First-principles data

AuAgCuIn in P3m1, (11-20) surface, 4.5 Å film | r2SCAN+SOC | work function 4.64 eV